compound; space group; functional; result
monoclinic Y2MnCrO6; P21/c, no. 14; r²SCAN+U; "zz component of the Y electric-field-gradient tensor in its principal axis system -7.71 ×10²¹ V/m²; Y quadrupolar asymmetry parameter η_Q 0.21; zz component of the Mn electric-field-gradient tensor in its principal axis system -5.24 ×10²¹ V/m²; Mn quadrupolar asymmetry parameter η_Q 0.99; modulus of the manganese nuclear quadrupole coupling e²Qq/h 41.8 MHz; frequency of the uppermost Mn NQR line 11.1 MHz"
orthorhombic CaRh2B2; Fddd, no. 70; r2SCAN; "zz component of the B electric-field-gradient tensor in its principal axis system -1.14 ×10²¹ V/m²; B quadrupolar asymmetry parameter η_Q 0.97; modulus of the boron nuclear quadrupole coupling e²Qq/h 1.12 MHz; frequency of the uppermost B NQR line 0.639 MHz"
rhombohedral YRuRh2Ga4; R-3m, no. 166; r2SCAN; "zz component of the Rh electric-field-gradient tensor in its principal axis system -1.53 ×10²¹ V/m²; Rh quadrupolar asymmetry parameter η_Q 0.00"
trigonal bismuth telluroiodide; P3m1, no. 156; r²SCAN+rVV10; "zz component of the I electric-field-gradient tensor in its principal axis system 12.3 ×10²¹ V/m²; I quadrupolar asymmetry parameter η_Q 0.00; modulus of the iodine nuclear quadrupole coupling e²Qq/h 205 MHz; frequency of the uppermost I NQR line 61.5 MHz"
orthorhombic TbIrSi; Pnma, no. 62; r2SCAN; "zz component of the Si electric-field-gradient tensor in its principal axis system 1.86 ×10²¹ V/m²; Si quadrupolar asymmetry parameter η_Q 0.16"
tetragonal C12H12BBrCdN8; P4/n, no. 85; r²SCAN+rVV10; "zz component of the Cd electric-field-gradient tensor in its principal axis system 15.4 ×10²¹ V/m²; Cd quadrupolar asymmetry parameter η_Q 0.00; zz component of the B electric-field-gradient tensor in its principal axis system 0.033 ×10²¹ V/m²; B quadrupolar asymmetry parameter η_Q 0.00; modulus of the boron nuclear quadrupole coupling e²Qq/h 0.032 MHz; frequency of the uppermost B NQR line 0.016 MHz"
Li2Mg2NiRhIn2; P-4m2; r2SCAN; "zz component of the Mg electric-field-gradient tensor in its principal axis system 0.34 ×10²¹ V/m²; Mg quadrupolar asymmetry parameter η_Q 0.94; modulus of the magnesium nuclear quadrupole coupling e²Qq/h 1.64 MHz; frequency of the uppermost Mg NQR line 0.439 MHz; zz component of the Rh electric-field-gradient tensor in its principal axis system -0.60 ×10²¹ V/m²; Rh quadrupolar asymmetry parameter η_Q 0.00"
trigonal CsAgSeBr6; P312, no. 149; r²SCAN+rVV10; "zz component of the Cs electric-field-gradient tensor in its principal axis system -5.45 ×10²¹ V/m²; Cs quadrupolar asymmetry parameter η_Q 0.00; modulus of the cesium nuclear quadrupole coupling e²Qq/h 0.452 MHz; frequency of the uppermost Cs NQR line 0.097 MHz; zz component of the Ag electric-field-gradient tensor in its principal axis system 1.67 ×10²¹ V/m²; Ag quadrupolar asymmetry parameter η_Q 0.00"
trigonal Pu3SeI7; P3m1, no. 156; r²SCAN+rVV10; "zz component of the Se electric-field-gradient tensor in its principal axis system 3.04 ×10²¹ V/m²; Se quadrupolar asymmetry parameter η_Q 0.00"
rhombohedral Ac3CmZr4O14; R-3m, no. 166; r2SCAN; "zz component of the Ac electric-field-gradient tensor in its principal axis system -30.8 ×10²¹ V/m²; Ac quadrupolar asymmetry parameter η_Q 0.14"
monoclinic Y2RhZn3; Cm, no. 8; r2SCAN; "zz component of the Rh electric-field-gradient tensor in its principal axis system 8.44 ×10²¹ V/m²; Rh quadrupolar asymmetry parameter η_Q 0.68"
Cs2KPuO5; Immm; r²SCAN+U; "zz component of the Cs electric-field-gradient tensor in its principal axis system -16.6 ×10²¹ V/m²; Cs quadrupolar asymmetry parameter η_Q 0.05; modulus of the cesium nuclear quadrupole coupling e²Qq/h 1.38 MHz; frequency of the uppermost Cs NQR line 0.296 MHz; zz component of the K electric-field-gradient tensor in its principal axis system 2.91 ×10²¹ V/m²; K quadrupolar asymmetry parameter η_Q 0.10"
orthorhombic ordered Hf1.5Zr0.5Si; Fmm2, no. 42; r2SCAN; "zz component of the Zr electric-field-gradient tensor in its principal axis system 2.96 ×10²¹ V/m²; Zr quadrupolar asymmetry parameter η_Q 0.57; modulus of the zirconium nuclear quadrupole coupling e²Qq/h 12.6 MHz; frequency of the uppermost Zr NQR line 3.58 MHz; zz component of the Si electric-field-gradient tensor in its principal axis system 4.42 ×10²¹ V/m²; Si quadrupolar asymmetry parameter η_Q 0.02"
orthorhombic YCuSnSeS2; Cmcm, no. 63; r2SCAN; "zz component of the Y electric-field-gradient tensor in its principal axis system -1.82 ×10²¹ V/m²; Y quadrupolar asymmetry parameter η_Q 0.93; zz component of the Cu electric-field-gradient tensor in its principal axis system 2.75 ×10²¹ V/m²; Cu quadrupolar asymmetry parameter η_Q 0.70; modulus of the copper nuclear quadrupole coupling e²Qq/h 14.7 MHz; frequency of the uppermost Cu NQR line 7.90 MHz"
monoclinic Y4PNS2; P2/m, no. 10; r2SCAN; "zz component of the P electric-field-gradient tensor in its principal axis system -0.48 ×10²¹ V/m²; P quadrupolar asymmetry parameter η_Q 0.81; zz component of the N electric-field-gradient tensor in its principal axis system -0.66 ×10²¹ V/m²; N quadrupolar asymmetry parameter η_Q 0.08; modulus of the nitrogen nuclear quadrupole coupling e²Qq/h 0.324 MHz; frequency of the uppermost N NQR line 0.249 MHz"
monoclinic Ba5PdAg2; C2/c, no. 15; r2SCAN; "zz component of the Pd electric-field-gradient tensor in its principal axis system 1.57 ×10²¹ V/m²; Pd quadrupolar asymmetry parameter η_Q 0.92; modulus of the palladium nuclear quadrupole coupling e²Qq/h 25.0 MHz; frequency of the uppermost Pd NQR line 6.70 MHz; zz component of the Ag electric-field-gradient tensor in its principal axis system 3.83 ×10²¹ V/m²; Ag quadrupolar asymmetry parameter η_Q 0.98"
CuVS2; R3m; r2SCAN; "zz component of the Cu electric-field-gradient tensor in its principal axis system -5.63 ×10²¹ V/m²; Cu quadrupolar asymmetry parameter η_Q 0.04; modulus of the copper nuclear quadrupole coupling e²Qq/h 29.9 MHz; frequency of the uppermost Cu NQR line 15.0 MHz; zz component of the V electric-field-gradient tensor in its principal axis system 3.00 ×10²¹ V/m²; V quadrupolar asymmetry parameter η_Q 0.54"
orthorhombic RbHPo; Amm2, no. 38; r²SCAN+rVV10; "zz component of the H electric-field-gradient tensor in its principal axis system 3.01 ×10²¹ V/m²; H quadrupolar asymmetry parameter η_Q 0.00; modulus of the hydrogen nuclear quadrupole coupling e²Qq/h 0.208 MHz; frequency of the uppermost H NQR line 0.156 MHz; zz component of the Po electric-field-gradient tensor in its principal axis system 171 ×10²¹ V/m²; Po quadrupolar asymmetry parameter η_Q 0.06"
monoclinic ZrTi2Mn9; C2/m, no. 12; r2SCAN; "zz component of the Zr electric-field-gradient tensor in its principal axis system -2.17 ×10²¹ V/m²; Zr quadrupolar asymmetry parameter η_Q 0.20; modulus of the zirconium nuclear quadrupole coupling e²Qq/h 9.22 MHz; frequency of the uppermost Zr NQR line 2.74 MHz; zz component of the Ti electric-field-gradient tensor in its principal axis system -1.23 ×10²¹ V/m²; Ti quadrupolar asymmetry parameter η_Q 0.31"
trigonal La3Mg2Al; P-3m1, no. 164; r2SCAN; "zz component of the Mg electric-field-gradient tensor in its principal axis system 0.08 ×10²¹ V/m²; Mg quadrupolar asymmetry parameter η_Q 0.00; modulus of the magnesium nuclear quadrupole coupling e²Qq/h 0.372 MHz; frequency of the uppermost Mg NQR line 0.112 MHz; zz component of the Al electric-field-gradient tensor in its principal axis system -0.11 ×10²¹ V/m²; Al quadrupolar asymmetry parameter η_Q 0.00"
monoclinic Pd4AgSb; C2/m, no. 12; r2SCAN; "zz component of the Ag electric-field-gradient tensor in its principal axis system 6.01 ×10²¹ V/m²; Ag quadrupolar asymmetry parameter η_Q 0.54; zz component of the Sb electric-field-gradient tensor in its principal axis system 5.94 ×10²¹ V/m²; Sb quadrupolar asymmetry parameter η_Q 0.27; modulus of the antimony nuclear quadrupole coupling e²Qq/h 78.1 MHz; frequency of the uppermost Sb NQR line 23.1 MHz"
tetragonal Cu2Au5Zn; I4/mmm, no. 139; r2SCAN; "zz component of the Cu electric-field-gradient tensor in its principal axis system 1.75 ×10²¹ V/m²; Cu quadrupolar asymmetry parameter η_Q 0.16; modulus of the copper nuclear quadrupole coupling e²Qq/h 9.32 MHz; frequency of the uppermost Cu NQR line 4.68 MHz; zz component of the Zn electric-field-gradient tensor in its principal axis system -0.75 ×10²¹ V/m²; Zn quadrupolar asymmetry parameter η_Q 0.00"
rhombohedral Sr3P2S8; R-3c, no. 167; r²SCAN+rVV10; "zz component of the Sr electric-field-gradient tensor in its principal axis system -4.65 ×10²¹ V/m²; Sr quadrupolar asymmetry parameter η_Q 0.42; modulus of the strontium nuclear quadrupole coupling e²Qq/h 34.3 MHz; frequency of the uppermost Sr NQR line 5.64 MHz; zz component of the P electric-field-gradient tensor in its principal axis system 0.88 ×10²¹ V/m²; P quadrupolar asymmetry parameter η_Q 0.00"
Tc3Ir; P63/mmc; r2SCAN; "zz component of the Tc electric-field-gradient tensor in its principal axis system -3.40 ×10²¹ V/m²; Tc quadrupolar asymmetry parameter η_Q 0.77; modulus of the technetium nuclear quadrupole coupling e²Qq/h 10.6 MHz; frequency of the uppermost Tc NQR line 1.68 MHz"
monoclinic ScVSbO6; C2/c, no. 15; r²SCAN+U; "zz component of the Sc electric-field-gradient tensor in its principal axis system 2.10 ×10²¹ V/m²; Sc quadrupolar asymmetry parameter η_Q 0.89; modulus of the scandium nuclear quadrupole coupling e²Qq/h 11.2 MHz; frequency of the uppermost Sc NQR line 2.20 MHz; zz component of the V electric-field-gradient tensor in its principal axis system 7.37 ×10²¹ V/m²; V quadrupolar asymmetry parameter η_Q 0.13"
rhombohedral ordered SnTe0.5Se0.5; R3m, no. 160; r²SCAN+rVV10; "zz component of the Te electric-field-gradient tensor in its principal axis system 4.44 ×10²¹ V/m²; Te quadrupolar asymmetry parameter η_Q 0.00; zz component of the Se electric-field-gradient tensor in its principal axis system -6.27 ×10²¹ V/m²; Se quadrupolar asymmetry parameter η_Q 0.00"
orthorhombic CaCu2O3; Cmmm, no. 65; r²SCAN+U; "zz component of the Ca electric-field-gradient tensor in its principal axis system -0.92 ×10²¹ V/m²; Ca quadrupolar asymmetry parameter η_Q 0.70; modulus of the calcium nuclear quadrupole coupling e²Qq/h 0.904 MHz; frequency of the uppermost Ca NQR line 0.184 MHz; zz component of the Cu electric-field-gradient tensor in its principal axis system -4.37 ×10²¹ V/m²; Cu quadrupolar asymmetry parameter η_Q 0.41"
monoclinic NH4Sn(C2O4)F; P21/c, no. 14; r²SCAN+rVV10; "zz component of the N electric-field-gradient tensor in its principal axis system -0.32 ×10²¹ V/m²; N quadrupolar asymmetry parameter η_Q 0.53; modulus of the nitrogen nuclear quadrupole coupling e²Qq/h 0.157 MHz; frequency of the uppermost N NQR line 0.138 MHz; zz component of the Sn electric-field-gradient tensor in its principal axis system -23.3 ×10²¹ V/m²; Sn quadrupolar asymmetry parameter η_Q 0.29"
tetragonal CaVMnP2; I-4m2, no. 119; r2SCAN; "zz component of the P electric-field-gradient tensor in its principal axis system -1.75 ×10²¹ V/m²; P quadrupolar asymmetry parameter η_Q 0.50"
rhombohedral Tl3La3ZrS8; R-3m, no. 166; r²SCAN+rVV10; "zz component of the Zr electric-field-gradient tensor in its principal axis system 0.66 ×10²¹ V/m²; Zr quadrupolar asymmetry parameter η_Q 0.00; modulus of the zirconium nuclear quadrupole coupling e²Qq/h 2.82 MHz; frequency of the uppermost Zr NQR line 0.846 MHz"
tetragonal CaMnIn5; P4/mmm, no. 123; r2SCAN; "zz component of the Ca electric-field-gradient tensor in its principal axis system -0.21 ×10²¹ V/m²; Ca quadrupolar asymmetry parameter η_Q 0.00; modulus of the calcium nuclear quadrupole coupling e²Qq/h 0.212 MHz; frequency of the uppermost Ca NQR line 0.045 MHz; zz component of the Mn electric-field-gradient tensor in its principal axis system -1.03 ×10²¹ V/m²; Mn quadrupolar asymmetry parameter η_Q 0.00"
hexagonal LiMg2RuH7; P63/mmc, no. 194; r2SCAN; "zz component of the Li electric-field-gradient tensor in its principal axis system -0.28 ×10²¹ V/m²; Li quadrupolar asymmetry parameter η_Q 0.00; modulus of the lithium nuclear quadrupole coupling e²Qq/h 0.274 MHz; frequency of the uppermost Li NQR line 0.137 MHz; zz component of the Mg electric-field-gradient tensor in its principal axis system -0.50 ×10²¹ V/m²; Mg quadrupolar asymmetry parameter η_Q 0.00"